Simulation summary

HSE06 + spin-orbit coupling predicts that hole carriers in LaGaO₃ [Imma] has a thermopower at 900 K for a doping level of 1e+18 cm⁻³ of 870 μV K⁻¹, a thermopower at 900 K for a doping level of 1e+19 cm⁻³ of 671 μV K⁻¹, a thermopower at 900 K for a doping level of 1e+20 cm⁻³ of 473 μV K⁻¹ and a thermopower at 900 K for a doping level of 1e+21 cm⁻³ of 276 μV K⁻¹.

HSE06 + spin-orbit coupling gives electron carriers in CdZnTe₂ [I4̄2d] a maximum power factor divided by relaxation time at 900 K with a Seebeck coefficient magnitude of at least 100 μV/K of 6.4 ×10¹⁰ W/(m K² s).

r2SCAN+U and HSE06 predicts that K₂Fe(SO₄)₂·2H₂O [P1̄] has a maximum polar-mode LO frequency ωLO of 3628 cm⁻¹.

HSE06 + spin-orbit coupling gives hole carriers in BiP₃O₉ [C222₁] a maximum S²σ/τ at 300 K of 13 ×10¹⁰ W/(m K² s), a maximum S²σ/τ at 600 K of 14 ×10¹⁰ W/(m K² s) and a maximum S²σ/τ at 900 K of 13 ×10¹⁰ W/(m K² s).

r2SCAN gives YPt5Sb [P4/mmm] a superconducting Tc for a Coulomb pseudopotential of 0.10 of 0.00 K and a superconducting Tc for a Coulomb pseudopotential of 0.16 of 0.00 K.

r2SCAN + spin-orbit coupling gives GeP₂Se₆ [R3] (remark: The undoped crystal's own electrons and holes change the coefficient by 10 μV/K or more up to 10¹⁸ per cm³ at 600 K and up to 10²⁰ at 900 K, and the second set's often at heavier doping and lower temperature too. Those values, of which some even have their sign reversed, hang on the gap, and on giving electrons and holes the same relaxation time. r2SCAN usually makes a gap too narrow. HSE06 gives these bands a gap of 1.01 eV) a thermopower S (undoped, a direction, 600 K) of -296 μV K⁻¹, a thermopower S (undoped, a direction, 900 K) of -185 μV K⁻¹, an intrinsic Scc(600 K) of -469 μV K⁻¹ and an intrinsic Scc(900 K) of -342 μV K⁻¹.

HSE06 gives 9R-BaSiO₃ an optical permittivity ε_opt of 3.57, an index of refraction of 1.89, an optical birefringence of 0.014, a reflectance R (hν < Eg) of 0.095 and a clamped-ion polarisability of 6.52 Å³ per formula unit. In experiments on BaSiO3 (amorphous), the refractive index is 1.646 (at 589 nm).

r2SCAN+rVV10 predicts that Ba₂BiInS₅ [Cmc2₁] has an average on-site IFC (Ba) of 72 N/m, an average on-site IFC (Bi) of 113 N/m, an average on-site IFC (In) of 153 N/m and an average on-site IFC (S) of 90 N/m.